First-principles data

r2SCAN + SOC predicts that p-type conduction in Na5CuO2S (space group #123) (remark: The holes are so heavy that they may hop rather than move in bands, which the calculation assumes) has a Seebeck coefficient α for a doping density of 1e+18/cm³ at 900 K of 858 uV/K, a Seebeck coefficient α for a doping density of 1e+19/cm³ at 900 K of 660 uV/K, a Seebeck coefficient α for a doping density of 1e+20/cm³ at 900 K of 461 uV/K and a Seebeck coefficient α for a doping density of 1e+21/cm³ at 900 K of 263 uV/K.